Relaxed structures from a DFT study of interstitial C near the interface of HfO2/SiO2 on Si(001) (model 2)

They can include metastable forms and reference structures, such as a clean host or a free molecule. Learned potentials proposed many of the starting structures, and made any amorphous part.

A periodic cell (CH4Hf33O130Si122, charge +2), relaxed in r2SCAN:
290
Lattice="10.8885 0 0 0 10.8885 0 -0.2638 -0.329 39.0348" pbc="T T T"
O 7.903 7.996 0.221
O 2.699 8.092 0.265
O 2.599 2.595 0.353
Si 8.964 9.198 0.547
Si 7.258 1.628 0.613
Si 1.606 6.919 0.581
Si 1.501 1.441 0.69
Si 8.888 3.452 0.686
Si 6.79 6.889 0.681
Si 3.806 9.215 0.718
Si 3.685 3.727 0.78
Si 10.722 8.04 1.737
Si 5.395 2.531 1.864
Si 10.696 2.553 1.933
Si 7.971 5.24 1.92
Si 2.606 10.745 2.011
Si 8.028 10.78 2.042
Si 2.56 5.331 2.064
Si 5.312 8.05 2.082
Si 9.409 6.645 3.188
Si 1.165 9.356 3.245
Si 4.021 1.211 3.296
Si 6.631 3.927 3.322
Si 1.145 3.951 3.316
Si 9.458 1.168 3.373
Si 3.965 6.643 3.392
Si 6.647 9.443 3.389
Si 2.598 2.584 4.631
Si 8.061 8.006 4.631
Si 8.037 2.564 4.667
Si 5.305 5.262 4.731
Si 10.707 5.321 4.676
Si 2.545 8.024 4.661
Si 10.783 10.691 4.718
Si 5.288 10.764 4.758
Si 1.266 1.199 6.011
Si 9.375 3.935 6.031
Si 6.692 6.65 6.014
Si 1.21 6.653 6.025
Si 9.396 9.346 6.046
Si 3.909 9.369 6.043
Si 6.684 1.227 6.057
Si 3.927 3.919 6.059
Si 5.321 2.578 7.423
Si 10.772 2.56 7.367
Si 2.57 5.299 7.406
Si 8.026 5.293 7.407
Si 5.302 7.996 7.38
Si 10.754 7.993 7.418
Si 2.58 10.735 7.422
Si 8.03 10.725 7.404
Si 3.967 1.195 8.748
Si 9.406 1.208 8.736
Si 1.22 3.923 8.747
Si 6.666 9.345 8.742
Si 6.682 3.945 8.783
Si 9.389 6.635 8.764
Si 3.944 6.651 8.768
Si 1.222 9.358 8.771
Si 2.614 2.571 10.091
Si 8.086 2.592 10.132
Si 5.308 5.297 10.146
Si 10.734 5.264 10.124
Si 8.026 7.99 10.129
Si 5.314 10.708 10.104
Si 10.712 10.696 10.113
Si 2.591 8.015 10.157
Si 1.223 1.188 11.365
Si 6.714 1.179 11.397
Si 3.97 3.907 11.484
Si 1.184 6.629 11.465
Si 6.684 6.641 11.511
Si 9.355 9.344 11.514
Si 3.975 9.38 11.511
Si 9.423 3.945 11.565
Si -0.026 2.514 12.818
Si 5.398 2.507 12.781
Si 2.559 5.276 12.802
Si 2.543 10.779 12.781
Si 8.005 5.296 12.949
Si 5.372 8.04 12.889
Si 10.699 7.951 12.878
Si 7.99 10.746 12.855
Si 9.451 1.181 14.126
Si 3.929 1.254 14.102
Si 3.959 6.626 14.11
Si 1.219 9.368 14.109
Si 1.34 3.832 14.225
Si 6.683 3.816 14.263
Si 6.629 9.477 14.328
Si 9.31 6.689 14.371
Si 4.921 4.91 15.349
Si 10.506 4.912 15.386
Si 2.761 8.171 15.396
Si 3.363 3.119 15.46
Si 10.613 10.544 15.467
Si 8.336 2.646 15.571
Si 4.841 10.541 15.562
Si 8.246 8.457 15.722
O 9.383 3.852 15.909
O 3.833 9.298 15.911
O 9.493 9.47 16.023
H 0.371 0.297 16.642
O 0.463 5.297 16.693
O 2.029 7.477 16.662
H 5.225 5.269 16.762
O 5.033 0.411 16.99
O 8.023 1.859 16.955
O 3.78 2.715 17.015
O 7.527 8.297 17.19
Si 1.172 6.435 17.541
Si 4.63 1.681 17.937
O -0.031 7.255 18.224
Si 7.584 1.423 18.467
O 2.159 5.584 18.506
O 7.517 10.676 18.511
O 6.069 2.056 18.618
Si 7.56 9.065 18.636
O 3.878 7.412 19.052
O 3.565 1.465 19.158
O 8.899 8.599 19.415
O 4.203 9.948 19.395
O 6.326 8.47 19.529
O 8.645 1.97 19.558
Si 10.32 7.846 19.62
Si 3.09 6.14 19.694
Si 4.744 8.508 19.868
Si 3.644 0.297 20.249
O 4.219 5.138 20.225
O 0.577 8.715 20.28
O 10.451 3.757 20.559
O 9.926 6.562 20.596
Si 9.652 2.343 20.816
O 6.817 5.705 20.81
O 2.026 6.498 20.891
O 2.235 10.709 20.94
O -0.138 1.11 21.003
Si 5.422 5.053 21.306
O 4.214 8.323 21.406
O 4.587 0.677 21.486
O 5.548 3.502 21.701
Hf 1.975 8.449 21.693
Hf 0.261 5.173 21.824
Hf 8.256 6.629 21.764
O 6.972 10.45 21.815
Si 1.032 0.487 21.923
O 8.781 2.381 22.194
O 9.071 8.645 22.283
Si 5.633 0.17 22.572
O 6.785 7.886 22.613
Si 7.636 9.288 22.734
O 0.686 9.947 22.669
O 9.223 5.35 22.843
O 5.065 5.709 22.807
O 1.696 1.498 22.95
O 0.571 7.266 22.943
O 0.04 3.626 23.045
O 2.079 4.944 23.112
O 6.027 1.424 23.54
O 2.882 8.132 23.514
Hf 5.405 3.513 23.645
Hf 4.9 7.712 23.627
O 5.245 9.883 23.639
Hf 9.15 3.282 23.921
Hf 10.409 8.766 23.969
Hf 1.657 3.122 24.134
O 7.918 9.863 24.226
O 7.224 3.933 24.271
O 3.712 2.756 24.366
Hf 1.99 6.476 24.443
O 8.984 7.605 24.884
O -0.075 2.372 25.229
O 3.818 6.551 25.208
O 6.158 7.497 25.248
Hf 6.686 0.409 25.312
O 8.307 1.823 25.278
O 0.647 5.175 25.311
O -0.001 10.189 25.358
O 0.693 7.77 25.589
O 5.256 4.375 25.857
O 9.126 4.418 25.929
Hf 9.984 6.264 26.086
O 2.088 3.368 26.156
Hf 9.847 0.807 26.305
O 5.871 1.966 26.253
Hf 7.596 8.56 26.319
Hf 7.207 3.598 26.404
Hf 3.947 2.748 26.498
O 5.712 10.03 26.468
O 8.239 10.496 26.61
Hf 5.234 6.293 26.742
Hf 0.285 3.675 27.048
Hf 1.152 9.321 27.012
O 3.388 0.982 27.299
O 9.102 7.617 27.386
O 3.054 8.926 27.352
O 6.9 5.238 27.524
O 9.824 2.275 27.711
O -0.127 5.537 27.847
O 6.42 7.762 27.773
O 0.184 -0.006 27.858
O 3.883 6.233 28.229
Hf 4.56 10.207 28.2
O 7.376 2.836 28.326
O 3.902 3.495 28.383
O 1.208 2.67 28.54
O 0.851 8.064 28.52
O 6.539 10.145 29.111
Hf 10.005 7.151 29.238
Hf 2.937 1.789 29.268
Hf 2.815 7.716 29.269
O 4.795 0.977 29.388
Hf 10.623 1.35 29.457
Hf 7.221 4.534 29.518
O 2.667 10.425 29.513
Hf 6.756 1.308 29.579
O 4.558 8.61 29.621
O 8.741 0.728 29.661
O 8.91 5.512 29.752
Hf 6.524 8.135 29.777
Hf 4.171 4.761 30.026
O 5.967 6.055 29.978
O 8.666 8.479 29.957
O 5.742 3.239 30.28
O 2.746 6.048 30.508
O 1.499 1.322 30.627
O 10.633 10.421 30.83
O 2.954 3.279 30.878
O 10.526 2.938 31.003
O -0.106 6.528 30.98
O 1.962 8.306 31.084
Hf 8.651 10.271 31.23
Hf 1.746 10.265 31.332
O 7.91 3.85 31.389
O 7.104 1.125 31.528
Hf 9.737 4.808 31.568
O 6.991 9.023 31.647
Hf 1.378 2.825 32.051
O 4.998 4.752 32.164
Hf 1.586 6.618 32.235
Hf 6.249 2.914 32.305
O 0.797 4.687 32.504
O 5.442 7.413 32.683
O 3.263 10.311 32.663
O 4.759 1.605 32.853
O 1.087 0.835 32.971
Si 6.402 8.632 33.106
Si 4.754 6.011 33.186
O 8.926 10.347 33.222
Si 4.501 0.123 33.348
O 8.993 5.516 33.255
O 3.189 6.265 33.351
O 0.626 7.701 33.594
O 5.671 9.969 33.646
O 6.61 3.359 34.199
O 7.584 8.352 34.187
O 1.457 2.742 34.427
Si 1.417 1.065 34.523
O 5.527 5.752 34.568
Si 8.636 9.561 34.603
Si 9.199 5.29 34.827
O 10.095 3.928 35.013
O 4.121 0.412 35.079
Si 0.086 7.723 35.098
Si 6.398 4.568 35.227
O 10.002 9.003 35.285
C 3.027 0.782 35.497
O 10.051 6.463 35.515
O 0.327 0.567 35.595
Si 0.685 3.686 35.572
O 7.843 5.128 35.683
O 1.591 4.973 35.772
O 7.92 10.433 35.803
O 1.374 7.614 36.123
O 5.521 4.228 36.551
Si 1.934 6.222 36.749
O 0.575 2.783 36.918
O 3.549 6.19 36.941
Si 0.028 1.259 37.04
Si 8.242 0.002 37.309
O 9.331 1.208 37.283
Si 4.675 5.176 37.541
O 6.957 0.618 38.126
O 1.126 5.92 38.148
O 8.91 9.667 38.175
O 0.753 0.516 38.281
H 8.995 3.582 38.36
O 5.725 6.06 38.403
O 3.895 4.12 38.466
H 4.177 9.47 38.545

A periodic cell (CH4Hf33O130Si122, charge +2), relaxed in r2SCAN:
290
Lattice="10.8885 0 0 0 10.8885 0 -0.2638 -0.329 39.0348" pbc="T T T"
O 7.946 7.974 0.19
O 2.735 8.06 0.228
O 2.657 2.56 0.327
Si 9.016 9.165 0.543
Si 7.333 1.609 0.618
Si 1.647 6.882 0.554
Si 1.561 1.413 0.711
Si 8.956 3.427 0.693
Si 6.837 6.867 0.67
Si 3.84 9.181 0.705
Si 3.749 3.692 0.752
Si 10.773 8.008 1.721
Si 5.453 2.507 1.849
Si 10.758 2.527 1.939
Si 8.023 5.222 1.904
Si 2.621 5.302 2.029
Si 2.663 10.714 2.016
Si 8.085 10.751 2.033
Si 5.357 8.027 2.064
Si 9.458 6.625 3.183
Si 1.211 9.329 3.24
Si 4.079 1.19 3.294
Si 1.206 3.936 3.309
Si 6.683 3.907 3.31
Si 9.509 1.143 3.372
Si 4.011 6.619 3.377
Si 6.691 9.423 3.38
Si 2.652 2.566 4.622
Si 8.107 7.99 4.621
Si 8.087 2.545 4.657
Si 5.353 5.244 4.718
Si 10.762 5.303 4.666
Si 2.594 8 4.651
Si 10.833 10.668 4.714
Si 5.341 10.745 4.754
Si 1.315 1.184 6.006
Si 9.423 3.921 6.024
Si 1.256 6.64 6.024
Si 6.737 6.635 6.007
Si 9.439 9.331 6.044
Si 3.954 9.352 6.037
Si 6.732 1.215 6.055
Si 3.976 3.905 6.054
Si 10.818 2.547 7.36
Si 5.368 2.566 7.42
Si 2.617 5.286 7.401
Si 8.072 5.28 7.398
Si 5.346 7.983 7.374
Si 10.8 7.982 7.415
Si 2.627 10.721 7.417
Si 8.076 10.714 7.401
Si 4.009 1.187 8.746
Si 9.449 1.201 8.736
Si 1.263 3.914 8.744
Si 6.707 9.337 8.739
Si 6.724 3.939 8.782
Si 3.985 6.643 8.766
Si 9.431 6.627 8.76
Si 1.262 9.354 8.772
Si 2.654 2.564 10.088
Si 8.129 2.587 10.13
Si 5.349 5.292 10.146
Si 10.776 5.257 10.119
Si 8.068 7.985 10.123
Si 5.356 10.701 10.101
Si 10.754 10.695 10.117
Si 2.631 8.01 10.156
Si 1.26 1.193 11.375
Si 6.753 1.177 11.396
Si 4.006 3.903 11.486
Si 1.221 6.627 11.465
Si 6.722 6.644 11.51
Si 9.392 9.342 11.515
Si 4.013 9.38 11.512
Si 9.463 3.946 11.567
Si 0.013 2.525 12.829
Si 5.434 2.503 12.779
Si 2.596 5.277 12.803
Si 2.581 10.779 12.783
Si 8.042 5.3 12.946
Si 10.733 7.949 12.878
Si 5.412 8.043 12.89
Si 8.027 10.747 12.857
Si 9.485 1.186 14.131
Si 3.961 1.26 14.11
Si 3.997 6.63 14.11
Si 1.252 9.368 14.11
Si 1.368 3.856 14.246
Si 6.717 3.82 14.256
Si 6.657 9.49 14.338
Si 9.337 6.697 14.378
Si 4.956 4.91 15.345
Si 10.533 4.933 15.409
Si 2.797 8.173 15.392
Si 3.386 3.127 15.457
Si 10.646 10.547 15.466
Si 8.366 2.659 15.565
Si 4.864 10.551 15.576
Si 8.272 8.473 15.729
O 9.417 3.857 15.918
O 3.863 9.3 15.921
O 9.524 9.48 16.036
H 0.41 0.298 16.641
O 0.435 5.34 16.749
O 2.073 7.47 16.663
H 5.261 5.264 16.761
O 5.034 0.411 17.02
O 8.033 1.888 16.959
O 3.782 2.722 17.023
O 7.551 8.331 17.207
Si 1.173 6.487 17.558
Si 4.634 1.696 17.946
O 0.002 7.369 18.23
Si 7.593 1.465 18.467
O 7.546 10.717 18.534
O 6.073 2.08 18.628
O 2.119 5.655 18.581
Si 7.568 9.105 18.644
O 3.861 7.478 19.136
O 3.576 1.508 19.187
O 6.327 8.521 19.543
O 8.891 8.627 19.454
O 4.198 9.994 19.465
O 8.64 2.043 19.565
Si 10.337 7.914 19.635
Si 3.056 6.212 19.756
Si 4.758 8.562 19.933
Si 3.631 0.353 20.288
O 4.171 5.193 20.285
O 0.575 8.784 20.333
O 10.465 3.822 20.598
O 9.955 6.608 20.592
Si 9.643 2.413 20.821
O 6.781 5.816 20.802
O 2.217 -0.112 20.986
O 10.723 1.164 21.013
O 2.009 6.582 20.971
Si 5.413 5.134 21.317
O 4.557 0.723 21.547
O 4.268 8.387 21.491
O 5.564 3.581 21.698
Hf 8.256 6.722 21.733
O 6.97 10.488 21.738
Hf 0.249 5.265 21.843
Hf 1.943 8.535 21.772
Si 1.002 0.562 21.946
O 8.773 2.468 22.202
O 9.113 8.66 22.253
Si 5.694 0.253 22.549
O 6.833 7.988 22.689
Si 7.717 9.39 22.686
O 0.659 10.041 22.729
O 9.193 5.457 22.849
O 5.08 5.778 22.833
O 1.652 1.605 22.948
O 0.562 7.391 23.03
O 0.005 3.746 23.096
O 2.047 5.051 23.18
O 6.106 1.523 23.484
Hf 5.404 3.539 23.632
O 2.922 8.224 23.582
Hf 4.923 7.737 23.652
O 5.415 10.025 23.735
Hf 9.119 3.364 23.928
Hf 1.63 3.21 24.143
Hf 10.35 8.901 24.069
O 8.182 10.112 24.063
O 3.688 2.79 24.332
O 7.194 4.016 24.298
Hf 1.954 6.591 24.513
O 8.935 7.766 25.037
Hf 6.697 0.38 25.239
O -0.122 2.441 25.236
O 3.825 6.55 25.205
O 8.264 1.883 25.288
O 6.149 7.519 25.336
O 0.636 5.269 25.404
O 0.09 10.296 25.447
O 0.651 7.871 25.681
O 5.215 4.336 25.907
O 9.105 4.495 25.949
O 5.83 1.917 26.176
O 2.055 3.372 26.165
Hf 9.949 6.367 26.156
Hf 9.807 0.856 26.288
Hf 3.907 2.67 26.432
Hf 7.175 3.571 26.393
Hf 7.465 8.564 26.531
O 5.732 10.012 26.486
O 8.22 10.489 26.561
Hf 5.173 6.257 26.76
Hf 0.228 3.743 27.033
O 3.275 0.872 27.187
Hf 1.209 9.467 27.159
O 3.085 8.736 27.324
O 6.895 5.234 27.522
O 8.959 7.588 27.543
O 9.72 2.344 27.704
O 0.025 0.058 27.918
O -0.178 5.589 27.911
O 6.227 7.749 27.928
O 3.8 6.093 28.224
Hf 4.526 10.065 28.16
O 7.245 2.774 28.315
O 3.829 3.358 28.349
O 1.106 2.717 28.539
O 0.765 8.093 28.547
Hf 2.792 1.682 29.144
Hf 2.727 7.583 29.226
O 6.466 10.065 29.166
O 2.375 10.301 29.221
O 4.64 0.855 29.339
Hf 9.926 7.156 29.316
Hf 10.46 1.408 29.437
Hf 7.18 4.505 29.468
Hf 6.584 1.263 29.596
O 4.396 8.566 29.69
O 8.595 0.773 29.777
O 8.864 5.486 29.791
Hf 4.087 4.625 29.969
O 5.853 5.927 29.962
Hf 6.322 8.052 30
O 8.464 8.346 30.191
O 5.691 3.193 30.257
O 1.359 1.248 30.521
O 2.67 5.921 30.483
O 10.503 10.293 30.777
O 2.932 3.101 30.868
O 10.458 2.894 31.038
O -0.118 6.487 31.012
O 1.966 8.236 31.079
Hf 1.615 10.187 31.166
Hf 8.529 10.214 31.242
O 7.889 3.833 31.377
O 6.854 1.143 31.57
Hf 9.748 4.778 31.58
O 6.675 9.295 31.744
O 3.423 -0.25 32.029
Hf 1.337 2.702 32.024
O 4.909 4.619 32.178
Hf 1.607 6.549 32.236
Hf 6.312 2.99 32.272
O 5.656 7.209 32.337
O 0.847 4.599 32.488
O 1.042 0.691 32.899
Si 4.82 5.97 33.084
Si 6.206 8.557 33.109
O 8.863 10.32 33.211
O 9.04 5.435 33.282
O 3.298 6.386 33.274
Si 4.087 -0.253 33.467
O 0.657 7.659 33.57
O 4.959 9.323 33.822
C 5.288 1.225 33.857
O 6.73 3.531 34.104
O 7.434 8.389 34.146
Si 1.539 0.852 34.424
O 1.588 2.554 34.386
O 5.647 5.879 34.464
O 2.969 0.119 34.605
Si 8.578 9.507 34.584
Si 9.295 5.186 34.848
O 5.775 1.194 34.93
O 10.205 3.821 34.978
Si 0.113 7.666 35.075
Si 6.474 4.681 35.186
O 9.946 8.891 35.208
Si 0.812 3.555 35.518
O 10.154 6.361 35.505
O 0.597 0.4 35.632
O 1.678 4.878 35.727
O 7.934 5.123 35.715
O 7.919 10.358 35.81
O 1.41 7.554 36.08
O 5.535 4.297 36.439
Si 1.962 6.157 36.717
O 0.71 2.666 36.863
O 3.574 6.163 36.926
Si 0.158 1.144 37.016
O 9.449 1.115 37.144
Si 8.314 -0.038 37.296
Si 4.71 5.163 37.523
O 7.064 0.627 38.111
O 1.156 5.871 38.114
O 8.981 9.635 38.165
O 0.818 0.45 38.309
H 9.067 3.512 38.35
O 3.972 4.048 38.411
O 5.768 6.028 38.387
H 4.208 9.446 38.535

A periodic cell (CH4Hf33O130Si122), relaxed in r2SCAN:
290
Lattice="10.8885 0 0 0 10.8885 0 -0.2638 -0.329 39.0348" pbc="T T T"
O 7.928 8.028 0.241
O 2.732 8.073 0.296
O 2.633 2.607 0.373
Si 1.621 6.918 0.644
Si 9.003 9.219 0.593
Si 7.32 1.659 0.657
Si 8.937 3.47 0.745
Si 1.544 1.451 0.756
Si 6.813 6.95 0.774
Si 3.823 9.208 0.782
Si 3.697 3.746 0.854
Si 10.749 8.056 1.77
Si 5.431 2.552 1.875
Si 7.996 5.266 1.944
Si 10.738 2.558 1.979
Si 2.575 5.339 2.125
Si 2.638 10.753 2.06
Si 8.061 10.796 2.068
Si 5.335 8.083 2.161
Si 9.434 6.665 3.232
Si 4.061 1.23 3.334
Si 1.192 9.364 3.294
Si 9.49 1.176 3.416
Si 6.662 3.939 3.351
Si 1.165 3.958 3.381
Si 3.99 6.652 3.45
Si 6.68 9.479 3.451
Si 2.63 2.592 4.66
Si 8.066 2.575 4.687
Si 10.724 5.333 4.712
Si 2.569 8.032 4.697
Si 8.086 8.026 4.66
Si 5.334 5.267 4.761
Si 10.81 10.698 4.752
Si 5.314 10.789 4.798
Si 1.297 1.207 6.046
Si 6.72 6.661 6.046
Si 6.714 1.247 6.095
Si 3.956 3.924 6.096
Si 9.394 3.943 6.068
Si 1.234 6.663 6.063
Si 3.933 9.381 6.08
Si 9.422 9.355 6.087
Si 5.349 2.587 7.449
Si 10.796 2.567 7.383
Si 2.594 5.305 7.425
Si 8.046 5.3 7.429
Si 5.324 8.003 7.397
Si 10.78 8 7.441
Si 2.605 10.741 7.447
Si 8.053 10.735 7.425
Si 3.993 1.201 8.774
Si 9.431 1.214 8.76
Si 1.245 3.927 8.77
Si 6.703 3.955 8.814
Si 9.414 6.64 8.787
Si 3.966 6.657 8.791
Si 1.244 9.364 8.799
Si 6.688 9.351 8.765
Si 2.635 2.573 10.099
Si 8.111 2.598 10.141
Si 10.756 5.267 10.133
Si 8.049 7.993 10.134
Si 5.335 10.709 10.116
Si 10.73 10.697 10.125
Si 5.324 5.301 10.161
Si 2.614 8.02 10.171
Si 1.245 1.186 11.377
Si 6.738 1.181 11.408
Si 3.986 3.907 11.502
Si 1.206 6.63 11.48
Si 6.706 6.646 11.521
Si 9.375 9.34 11.53
Si 3.996 9.383 11.532
Si 9.448 3.948 11.58
Si -0.001 2.515 12.814
Si 5.414 2.503 12.777
Si 2.575 5.273 12.81
Si 2.56 10.778 12.784
Si 8.022 5.296 12.946
Si 10.718 7.948 12.883
Si 5.396 8.037 12.891
Si 8.01 10.742 12.854
Si 9.473 1.18 14.122
Si 3.947 1.253 14.112
Si 3.979 6.625 14.115
Si 1.237 9.364 14.121
Si 1.347 3.836 14.24
Si 6.696 3.814 14.259
Si 6.65 9.476 14.338
Si 9.326 6.683 14.379
Si 4.932 4.899 15.345
Si 10.509 4.904 15.385
Si 2.785 8.168 15.388
Si 8.346 2.644 15.543
Si 3.369 3.114 15.457
Si 10.623 10.54 15.462
Si 4.861 10.534 15.55
Si 8.265 8.449 15.71
O 9.388 3.844 15.93
O 3.852 9.293 15.925
O 9.504 9.469 16.039
H 0.378 0.294 16.641
O 0.454 5.293 16.706
O 2.065 7.459 16.664
H 5.237 5.252 16.762
O 8.008 1.835 16.919
O 5.055 0.397 16.991
O 3.789 2.708 17.025
O 7.548 8.274 17.191
Si 1.18 6.435 17.526
Si 4.643 1.667 17.925
O -0.011 7.28 18.209
Si 7.592 1.405 18.43
O 2.139 5.58 18.521
O 7.528 10.658 18.512
O 6.081 2.038 18.624
Si 7.574 9.046 18.627
O 3.9 7.372 19.073
O 3.579 1.432 19.154
O 8.913 8.588 19.421
O 4.216 9.907 19.379
O 8.683 1.962 19.496
O 6.344 8.445 19.533
Si 10.335 7.833 19.613
Si 3.085 6.115 19.698
Si 4.762 8.479 19.879
Si 3.646 0.251 20.226
O 4.196 5.092 20.229
O 0.596 8.672 20.306
O 10.498 3.735 20.535
O 9.941 6.527 20.565
Si 9.685 2.32 20.754
O 6.801 5.699 20.775
O 2.038 6.467 20.917
O 2.239 10.653 20.918
O -0.118 1.073 20.956
Si 5.422 5.029 21.28
O 4.228 8.311 21.421
O 4.575 0.617 21.48
O 5.569 3.474 21.656
Hf 8.263 6.599 21.727
Hf 1.985 8.414 21.732
O 6.973 10.381 21.744
Hf 0.28 5.168 21.81
Si 1.035 0.438 21.887
O 8.799 2.348 22.12
O 9.081 8.571 22.234
Si 5.67 0.137 22.524
O 6.802 7.846 22.641
Si 7.662 9.251 22.691
O 0.68 9.921 22.672
O 9.235 5.321 22.799
O 5.081 5.663 22.8
O 1.724 1.461 22.887
O 0.059 3.605 23.017
O 0.58 7.251 22.968
O 2.073 4.938 23.152
O 6.078 1.413 23.454
Hf 5.44 3.464 23.596
O 2.921 8.089 23.555
Hf 4.929 7.619 23.687
O 5.35 9.9 23.677
Hf 9.165 3.233 23.852
Hf 10.366 8.734 23.983
Hf 1.675 3.067 24.079
O 8.05 9.898 24.127
O 7.25 3.918 24.205
O 3.732 2.734 24.314
Hf 1.995 6.455 24.505
O 8.937 7.578 24.901
Hf 6.66 0.322 25.227
O 8.286 1.785 25.202
O -0.061 2.287 25.159
O 3.841 6.455 25.244
O 6.17 7.426 25.296
O 0.003 10.16 25.347
O 0.617 5.2 25.371
O 0.644 7.745 25.614
O 9.209 4.294 25.811
O 5.323 4.299 25.872
O 2.071 3.329 26.082
Hf 9.887 6.221 26.113
Hf 9.809 0.765 26.233
O 5.859 1.879 26.17
Hf 7.266 3.519 26.323
Hf 3.947 2.708 26.434
Hf 7.537 8.517 26.388
O 5.699 9.938 26.42
O 8.191 10.47 26.551
Hf 5.288 6.146 26.852
Hf 0.238 3.651 26.951
Hf 1.09 9.281 27.029
O 3.349 0.952 27.214
O 7.319 5.329 27.276
O 3.001 8.931 27.287
O 9.165 7.733 27.402
O 9.73 2.246 27.635
O 0.048 -0.049 27.853
O 10.629 5.479 27.865
O 6.426 7.704 27.858
Hf 4.505 10.207 28.097
O 3.785 6.3 28.203
O 7.279 2.828 28.261
O 3.689 3.475 28.279
O 1.111 2.628 28.455
O 0.845 8.037 28.572
O 6.514 10.194 29.019
Hf 2.861 1.809 29.204
Hf 9.942 7.182 29.241
O 4.712 0.986 29.299
Hf 7.089 4.65 29.256
Hf 2.786 7.742 29.304
Hf 10.543 1.351 29.377
O 2.526 10.392 29.387
Hf 6.665 1.292 29.512
O 4.513 8.695 29.588
O 8.666 0.799 29.83
Hf 4.205 4.83 29.775
O 8.782 5.663 29.796
Hf 6.446 8.171 29.855
O 5.994 6.214 30.13
O 8.596 8.496 30.07
O 5.651 3.304 30.169
O 1.383 1.337 30.534
O 2.757 6.088 30.507
O 2.95 3.229 30.844
O 10.621 10.354 30.807
O 10.493 2.987 30.924
O -0.061 6.52 30.935
O 2.046 8.355 31.223
Hf 8.675 10.224 31.239
Hf 1.762 10.309 31.241
O 7.875 3.886 31.286
O 6.791 1.247 31.501
Hf 9.735 4.83 31.46
O 6.808 9.234 31.704
Hf 1.366 2.814 31.975
Hf 6.289 3.104 32.03
O 3.565 0.01 32.06
O 4.999 4.763 32.18
Hf 1.616 6.575 32.224
O 0.795 4.661 32.472
O 5.373 7.447 32.672
O 1.132 0.804 32.938
Si 6.23 8.728 33.135
O 8.983 5.347 33.222
Si 4.75 6.024 33.168
O 8.883 10.382 33.241
O 3.191 6.224 33.418
Si 4.226 0.108 33.486
O 5.078 1.618 33.557
O 0.559 7.57 33.594
O 5.279 9.852 33.84
O 7.444 8.443 34.175
O 1.68 2.657 34.444
O 6.162 3.218 34.371
Si 1.638 0.972 34.457
O 5.649 5.762 34.506
O 3.1 0.304 34.641
Si 8.574 9.568 34.608
C 5.361 2.176 34.725
Si 9.276 5.108 34.771
O 10.254 3.813 34.943
Si 0.003 7.634 35.087
O 9.921 8.923 35.243
Si 6.339 4.615 35.353
O 9.953 6.364 35.494
Si 0.841 3.594 35.553
O 7.902 4.76 35.574
O 0.696 0.463 35.65
O 1.633 4.946 35.804
O 7.908 10.433 35.829
O 1.266 7.56 36.133
O 5.509 4.391 36.676
Si 1.893 6.214 36.794
O 0.709 2.714 36.9
Si 0.198 1.176 37.033
O 3.514 6.267 36.971
O 9.487 1.13 37.134
Si 8.326 0.007 37.324
Si 4.616 5.306 37.678
O 7.088 0.699 38.133
O 1.118 5.913 38.197
O 8.966 9.672 38.197
O 0.833 0.486 38.339
H 9.051 3.536 38.396
O 3.851 4.205 38.537
O 5.674 6.191 38.497
H 4.198 9.457 38.606
